monoclinic ZrO2 (space group P21/c), Ta on Zr's site next to interstitial H, charge -1, C1 symmetry, local vibrational mode: the 3rd highest of 3 by r²SCAN → harmonic wavenumber shift Δν for ¹⁸O-for-¹⁶O substitution at a neighboring oxygen atom -4.6 1/cm